DFT results

| compound | case | method | remark | O 1s core-level shift (CLS) from the mean O binding energy in the pristine film [eV] |
|---|---|---|---|---|
| low-density amorphous InGaZnO4 (5.53 g/cm³) | O atom (neighbours Ga at 1.81 Å (which has 4 O), Ga at 1.83 Å (4 O), In at 2.18 Å (6 O)), defect-free, quenched sample 5 | LAK ΔSCF on r2SCAN geometries | not checked against measurements; a learned potential made the glass | -0.14 |